{"compound": "intermetallic Ta4WMo5", "space_group": "No. 123", "method": "r2SCAN", "ρλ along the worst axis [×10⁻¹⁶ Ω m²]": 10.1}
{"compound": "CaMg4Ir", "space_group": "Pmma", "method": "r2SCAN", "ρλ along the worst axis [×10⁻¹⁶ Ω m²]": 31.6}